Q: What does r2SCAN give for monoclinic Pd$_{3}$Sb$_{2}$Se$_{2}$ (C2/m)?
A: The plasma energy is 3.49 eV, the v$_{F}$,rms is 5.92 ×10⁵ m/s, the bulk resistivity × electron mean free path is 25.2 ×10⁻¹⁶ Ω m², the ω$_{p}$,min is 2.92 eV, the ω$_{p}$,max is 3.94 eV and the resistivity–mean free path product along the best axis is 20.6 ×10⁻¹⁶ Ω m².